* Cd7SiAs6 in P213: HSE06 calculated band gap 0.2 eV
* Ba3SrSc2Ta2O12 in P42/mcm: an optimally tuned hybrid with spin-orbit coupling calculated band gap 5.2 eV
* HgGaAlGeAs4 in I-4: r2SCAN calculated band gap 0.5 eV
* ScGaO3 in C2/m: DD-RSH-CAM with spin-orbit coupling calculated band gap 6.8 eV
* HfTi3O8 in P2: DD-r2SCANH with spin-orbit coupling calculated band gap 4.7 eV
* Cs2NaSbF6 in Fm-3m: HSE06 calculated band gap 5.5 eV
* NaC4 in Immm: r2SCAN calculated band gap 0.0 eV
* CdInGaGeN4 in Pc: r2SCANh calculated band gap 1.8 eV